Computed values

Calculations on a free-standing (011) film of 8 cation layers cut from non-polar orthorhombic (Pbcn) HfO2 (indexed on a 4.9 × 5.7 × 5.2 Å cell, with 2 H2O taken up on each face per 38 Å² cell) with r2SCAN+rVV10 (remark: not checked against measurements; sensitive to the arrangement of H) yield a mean bond length in cation plane 7 from the higher-E_vac surface of 2.079 Å and a mean bond length in cation plane 8 from the higher-E_vac surface of 2.042 Å.

Calculations on a C atom (bonded to 3 H and C; one of 2 alike) of intact adsorbed InMe2(OiPr) on α-cristobalite SiO₂ (101) with silanol number α_OH = 4.9 nm⁻² (single silanols) (surface coverage 0.61 nm⁻²) with PBEsol ΔSCF on r2SCAN+rVV10 geometries (remark: its lab check passed, but had no case like this; at best metastable, as a reacted form is lower) yield an E_B(C 1s) (adsorbate-free surface E_vac = 0, calibrated to one experimental line) of 290.11 eV.